Simulation summary

## LaAs2 (P21/c)
r2SCAN+rVV10 results
shear modulus: 42 GPa
modulus of elasticity: 104 GPa

## B2O3-I
r2SCAN results
electronic part of the relative permittivity (ε_el): 2.69
lowest optical phonon frequency: 123 1/cm
maximum phonon frequency ω_max at Γ (with NAC): 1588 1/cm
1/ε_∞ − 1/ε_0: 0.167

## SrZnBi2 (Cmcm)
r2SCAN+rVV10 results
theoretical density: 8.21 g cm⁻³
signed distance to the hull of all other phases (positive above): 180 meV per atom
cohesive energy: 2.56 eV/atom
DOS at the Fermi level: 0.42 per eV per atom

## Zn2SnGeSb4 (I-4)
r2SCAN results
r2SCAN phonon thermal conductivity in the a direction at 300 K from Boltzmann transport theory: 12.86 W m⁻¹ K⁻¹
κ_lat,b (300 K, BTE, r2SCAN): 12.86 W m⁻¹ K⁻¹
c-axis lattice thermal conductivity at 300 K from the Boltzmann transport equation with r2SCAN: 12.81 W m⁻¹ K⁻¹
Λ_50 at 300 K (phonon BTE, r2SCAN): 196.3 nm
directionally averaged lattice thermal conductivity κ_l at 300 K for a monoisotopic composition (Peierls–Boltzmann equation, r2SCAN): 13.14 W m⁻¹ K⁻¹
4-phonon to total scattering rate ratio for heat-carrying modes (phonon BTE, r2SCAN, 300 K): 12.7 %

## chalcopyrite CuAlTe2, temperature: 300, grain: 20, mass of: Al, mass: 69.7
Boltzmann equation in r2SCAN, with Al's mass set to 69.7 results
κ_l,avg (T = 300 K, grain size 20 nm, BTE/r2SCAN, mass of one species altered): 2.23 W m⁻¹ K⁻¹

## EuCd2I6 (P-31m), temperature: 300
Boltzmann equation in r2SCAN+rVV10 results
r2SCAN BTE mode-averaged phonon linewidth normalized by frequency at 300 K: 7.43 %
wave-like tunneling fraction of the lattice thermal conductivity at 300 K from the Boltzmann transport equation with r2SCAN: 16.69 %

## Y2Tc2C3 (C2/m), (20-1) surface
r2SCAN results
surface formation energy: 2.1 J m⁻²

## alpha-La2S3
r2SCAN+rVV10 results
highest AO figure of merit for longitudinal acoustic waves: 11.14 10⁻¹⁵ s³/kg
Brillouin figure (n⁷p²/ρv)_max: 410.8 10⁻⁹ m² s/kg
pressure derivative of the average refractive index (dn/dP): 11.52 10⁻³ per GPa
maximum stress-optic coefficient: 10 per TPa